First-principles data

near-interface Si dangling bond backed by three N, Si3N4 on the polar faces of GaN, 1.0 Å into the amorphous Si3N4 from interface 2, the N face, (000-1), of GaN against Si3N4, total charge 0, reaction: Si• + H2O → Si-OH + H by r2SCAN+rVV10 (remark: one path at one site in one model; the released atom ends up bonded, not free; not checked against measurements) -> forward barrier 0.16 eV
amorphous Al2O3 with 7.2 OH per nm², reaction OH* + CF3C2H4SH → C3H4F3S* + H2O, 1.11 nm² cell, gas at 10 Pa by transition-state theory on rev-vdW-DF2//r2SCAN+rVV10 (remark: this method missed its lab check on sticking probabilities; a lower path may exist; one patch of a glass that a learned potential made; the slab has a lower form) -> log10 of the net rate per site in s⁻¹, ignoring competing reactions (150 °C) -3.7, log10 of the net rate per site in s⁻¹, ignoring competing reactions (250 °C) -3.4, log10 of the net rate per site in s⁻¹, ignoring competing reactions (350 °C) -3.1, log10 of the net rate per site in s⁻¹, ignoring competing reactions (450 °C) -2.9
Ir3Li (space group Imm2), r²SCAN geometry, a < c < b setting by r²SCAN -> mean Fermi velocity 6.14 ×10⁵ m/s
clean Si0.5Ge0.5(001)-(2×1) strained to Si (−2.0%), reaction AsH3(g) → AsH2* + H* (dissociative adsorption; AsH2 goes to the Ge atom and H to the Si atom) at the two atoms of one dimer (bare Si and bare Ge), 2.36 nm² surface cell by transition-state theory on rev-vdW-DF2//r2SCAN+rVV10 (remark: r2SCAN+rVV10 missed its lab check on barriers; a higher saddle may lie on the way; one random arrangement of the alloy; the adsorbed state is at another site) -> log10 of the rate constant of crossing the barrier in s⁻¹ (from the adsorbed state, 400 °C) 5.7, log10 of the rate constant of crossing the barrier in s⁻¹ (from the adsorbed state, 600 °C) 7.4, log10 of the rate constant of crossing the barrier in s⁻¹ (from the adsorbed state, 800 °C) 8.5, log10 of the rate constant of crossing the barrier in s⁻¹ (from the adsorbed state, 1000 °C) 9.3